reactant complex for gas-phase oxidative addition of SiH4 to IrCl3 to give IrH(SiH3)Cl3, on the triplet surface; ωB97X-D3(BJ); Si–H distance (bond broken in the reaction) 1.49 Å; MBO(Si–H) for the bond broken during the reaction 0.93; d(Ir–Si) for the bond formed by the reaction 3.56 Å; Mayer bond order for the iridium–silicon bond established in the course of the reaction 0.07; d(Ir–H) for the bond formed by the reaction 3.22 Å; Mayer bond order for the iridium–hydrogen bond established in the course of the reaction 0.00
gas-phase addition reaction of WOCl4 with SiH4 giving WH(SiH3O)Cl4; ωB97X-D3(BJ); Si–H distance in the product (broken bond) 4.54 Å; MBO of the broken Si–H bond in the product 0.00; length of the newly formed W–H bond in the product 1.67 Å; MBO of the newly formed W–H bond in the product 0.91; length of the newly formed Si–O bond in the product 1.70 Å; MBO of the newly formed Si–O bond in the product 0.89
intermediate in the aqueous oxidation of the Si-H bond of Si(SiH3)2F-H (a cluster model of silicon) by H2O2, 3 further explicit waters, etchant at 1 mol/L, multistep oxidation; at this point: adduct; B3LYP-D4/C-PCM; r(Si–H_leaving) 1.487 Å; Si–O bond distance (new bond) 1.922 Å; angle subtended at the central atom by the added group and the leaving group 88 deg
gaseous SiHF2Br, name: bromodifluorosilane; ωB97X-D3(BJ); Si-H internuclear distance 1.463 Å; Si–F interatomic distance (central atom to ligand) 1.583 Å; Si-Br internuclear distance 2.178 Å; angle Br-Si-F 109 deg; angle Br-Si-H 112 deg; F–Si–F valence angle 108 deg
the gas-phase oxidative addition Rh(EtCp) + SiH4 → RhH(EtCp)(SiH3); ωB97X-D3(BJ); Si–H distance in the product (broken bond) 2.31 Å; MBO of the broken Si–H bond in the product 0.14; length of the newly formed Rh–Si bond in the product 2.14 Å; MBO of the newly formed Rh–Si bond in the product 1.17; length of the newly formed Rh–H bond in the product 1.56 Å; MBO of the newly formed Rh–H bond in the product 0.79
intermediate in the aqueous cleavage of the Si-H bond of Si(SiH3)2(OH)-H (a cluster model of silicon) by F⁻, 3 further explicit waters, etchant at 1 mol/L, associative path; at this point: adduct; B3LYP-D4/C-PCM; r(Si–H_leaving) 1.484 Å; Si–F bond distance (new bond) 1.933 Å; angle subtended at the central atom by the added group and the leaving group 85 deg
intermediate in the aqueous cleavage of the Si-H bond of Si(OH)-H on an edge of a ten-atom cage cut from silicon and capped with H, as on a (100) face (a cluster model of silicon) by F⁻, 3 further explicit waters, etchant at 1 mol/L, associative path; at this point: adduct; B3LYP-D4/C-PCM; r(Si–H_leaving) 1.497 Å; Si–F bond distance (new bond) 1.746 Å; angle subtended at the central atom by the added group and the leaving group 90 deg
intermediate in the aqueous oxidation of the Si-H bond of SiH(GeH3)F-H (a cluster model of SiGe) by H2O2, 3 further explicit waters, etchant at 1 mol/L, multistep oxidation; at this point: adduct; B3LYP-D4/C-PCM; r(Si–H_leaving) 1.485 Å; Si–O bond distance (new bond) 1.920 Å; angle subtended at the central atom by the added group and the leaving group 89 deg
the second transition state in the aqueous cleavage of the Si-H bond of SiH3-H by HF, 3 further explicit waters, etchant at 1 mol/L, associative path; at this point: Si-H breaks and H transfer; B3LYP-D4/C-PCM; r(Si–H_leaving) 1.722 Å; modulus of the imaginary frequency ωi 889 1/cm
intermediate in the gas-phase oxidative addition of SiH4 to Mo(CO)5 to give MoH(SiH3)(CO)5, singlet, with both the reactant and the product bonds; ωB97X-D3(BJ); Si–H distance (bond broken in the reaction) 1.59 Å; MBO(Si–H) for the bond broken during the reaction 0.59; d(Mo–Si) for the bond formed by the reaction 2.76 Å; Mayer bond order for the molybdenum–silicon bond established in the course of the reaction 0.40; d(Mo–H) for the bond formed by the reaction 1.84 Å; Mayer bond order for the molybdenum–hydrogen bond established in the course of the reaction 0.34
gaseous SiH2(OEt)⁺, singlet, cation of: ethoxodihydridosilicon; ωB97X-D3(BJ); Si–H interatomic distance (central atom to ligand) 1.463 Å; Si-O internuclear distance 1.553 Å; H–Si–H valence angle 123 deg; smallest angle subtended at silicon by its hydrogen and oxygen neighbours 115 deg; ∠(H–Si–O)_max 122 deg
first transition state in the aqueous cleavage of the Si-H bond of Si(OSiH3)(SiH3)(OH)-H (a cluster model of silicon with oxygen) by water, 3 further explicit waters, in pure water, associative path; at this point: Si-O forms and 2 H transfers; B3LYP-D4/C-PCM; r(Si–H_leaving) 1.487 Å; modulus of the imaginary frequency ωi 476 1/cm; d(Si–O) of the forming bond 1.838 Å; entering group–reaction centre–leaving group angle 85 deg